r2SCAN meta-GGA gives YAl4N5 (space group Cmmm, orthorhombic) a net magnetic moment μ of 0.00 μB/atom.